We ran PBEsol on HSE06 geometries on a vacancy of Ga next to a vacancy of P in zinc-blende GaP (F-43m) (charge +2, spin 1, about Cs symmetry, nucleus: P with 3 Ga at 2.35 to 2.36 Å, with the most spin) and found that its N↑ − N↓ in the atom's Voronoi cell is 0.443 electrons.
When Cr_Si in beta-silicon nitride (charge -2, spin 2, about Cs symmetry, nucleus: N with 2 Si at 1.65 to 1.66 Å and 1 Cr at 1.94 Å, 1.94 Å from the atom with the most spin) is calculated with r2SCAN on HSE06 geometries, the N↑ − N↓ in the atom's Voronoi cell is 0.039 electrons.
When Fe_i in quartz (silicon dioxide) (#154) (charge +1, spin 3/2, about C2 symmetry, nucleus: Si with 4 O at 1.60 to 1.65 Å, 3.25 Å from the atom with the most spin, mean of 2 alike) is calculated with PBEsol on HSE06 geometries, the N↑ − N↓ in the atom's Voronoi cell is 0.001 electrons.
When a vacancy of Si in Si2N2O (Cmc21) (charge +1, spin 1/2, about C1 symmetry, nucleus: Si with 1 O at 1.64 Å and 3 N at 1.70 to 1.72 Å, 1.64 Å from the atom with the most spin) is calculated with DD-PBE0 on HSE06 geometries (remark: the state is in doubt), the N↑ − N↓ in the atom's Voronoi cell is -0.016 electrons.
We ran r2SCAN on HSE06 geometries on the (Zn_Si + In_Si) complex in silicon (charge 0, spin 1/2, about Cs symmetry, nucleus: Si with 4 Si at 2.36 to 2.37 Å, 3.82 Å from the atom with the most spin, mean of 2 alike) (remark: the cell is far too small for this state) and found that its N↑ − N↓ in the atom's Voronoi cell is 0.015 electrons.
When N_O in ferroelectric orthorhombic hafnia (charge +2, spin 1/2, on the O site with 3 Hf at a mean 2.10 Å, about C1 symmetry, nucleus: Hf with 7 O at 2.03 to 2.42 Å, 3.22 Å from the atom with the most spin) is calculated with DD-PBE0 on HSE06 geometries (remark: the electron may be partly the host's own), the N↑ − N↓ in the atom's Voronoi cell is 0.008 electrons.
When a vacancy of O next to a vacancy of O in HfSiO4 (I41/amd) (charge -1, spin 1/2, about C1 symmetry, nucleus: O with 1 Si at 1.70 Å and 2 Hf at 2.08 to 2.22 Å, 4.08 Å from the atom with the most spin) is calculated with r2SCAN on HSE06 geometries (remark: this charge is never the stable one), the N↑ − N↓ in the atom's Voronoi cell is 0.018 electrons.
We ran r2SCAN on HSE06 geometries on O on C's site next to O on C's site in 4H-SiC (P63mc) (4H polytype, charge +1, spin 1/2, on the hexagonal site of C and the hexagonal site of C, about C1 symmetry, nucleus: O with 2 Si at 1.68 to 1.71 Å, part of the defect, 2.32 Å from the atom with the most spin) (remark: this charge is never the stable one) and found that its N↑ − N↓ in the atom's Voronoi cell is 0.079 electrons.
When Mn_In in bixbyite indium(III) oxide (charge 0, spin 2, on the In site with 6 O at a mean 2.19 Å, about C2 symmetry, nucleus: Mn with 6 O at 1.93 to 2.30 Å, part of the defect and with the most spin) is calculated with DD-PBE0 on HSE06 geometries, the N↑ − N↓ in the atom's Voronoi cell is 3.871 electrons.
We ran HSE06 on Ga_As in gallium(III) arsenide (charge +1, spin 3/2, about Td symmetry, nucleus: Ga with 4 Ga at 2.56 to 2.59 Å, part of the defect and with the most spin) (remark: the ground state is unsure) and found that its N↑ − N↓ in the atom's Voronoi cell is 0.782 electrons, its site-projected net spin of s character (PAW sphere) is -0.008 electrons, its PAW-sphere p spin population of the atom is 0.639 electrons and its d-orbital spin population in the atom's PAW sphere is 0.029 electrons.
When V_Ge in germanium (at the measured lattice, charge -2, spin 1, about C3v symmetry, nucleus: Ge with 3 Ge at 2.49 to 2.51 Å, with the most spin, mean of 3 alike) is calculated with r2SCAN on HSE06 geometries (remark: the ground state is unsure; probably depends on the cell's size; sensitive to the k-mesh), the N↑ − N↓ in the atom's Voronoi cell is 0.204 electrons.
When V_Si in zinc-blende SiGe (an ordered alloy, charge -2, spin 1, about C3v symmetry, nucleus: Ge with 4 Si at 2.40 to 2.41 Å, 4.1 Å from the atom with the most spin, mean of 3 alike) is calculated with DD-PBE0 on HSE06 geometries (remark: the ground state is unsure), the N↑ − N↓ in the atom's Voronoi cell is 0.024 electrons.
When the (H_i + H_i) complex in baddeleyite (zirconium dioxide) (charge -1, spin 1/2, about C1 symmetry, nucleus: Zr with 7 O at 2.11 to 2.29 Å and 1 H at 2.40 Å, with the most spin) is calculated with HSE06 (remark: this charge is never the stable one), the N↑ − N↓ in the atom's Voronoi cell is 0.398 electrons, the site-projected net spin of s character (PAW sphere) is 0.032 electrons, the PAW-sphere p spin population of the atom is -0.001 electrons, the d-orbital spin population in the atom's PAW sphere is 0.297 electrons and the f-projected spin magnetization within the atom's PAW sphere is 0.001 electrons.
We ran r2SCAN on HSE06 geometries on the (O_i + Hf_In) complex in IGZO (#10) (Ga and Zn ordered in rows, charge +2, spin 1/2, on the In site with 6 O at a mean 2.19 Å, about Cs symmetry, nucleus: O with 1 Zn at 2.03 Å, 1 Hf at 2.17 Å and 2 In at 2.17 to 2.19 Å, 2.67 Å from the atom with the most spin, mean of 2 alike) and found that its N↑ − N↓ in the atom's Voronoi cell is 0.023 electrons.
We ran r2SCAN on HSE06 geometries on Ga_N in gallium(III) nitride (charge +2, spin 1, about C3v symmetry, nucleus: N with 4 Ga at 1.92 to 1.95 Å, 6.41 Å from the atom with the most spin, mean of 6 alike) and found that its N↑ − N↓ in the atom's Voronoi cell is 0.010 electrons.